DFT results

| crystal | symmetry | theory | shear modulus (Hill average) [GPa] | Young's modulus (Hill average) [GPa] | Poisson's ratio (Hill average) | longitudinal speed of sound in a polycrystal [km/s] | transverse speed of sound in a polycrystal [km/s] | elastic Debye temperature [K] |
|---|---|---|---|---|---|---|---|---|
| orthorhombic Hg₃SSeTe | Imm2, #44 | PET-OMat-S (machine-learned potential) | 14.08 | 37.85 | 0.344 | 2.827 | 1.380 | 146.2 |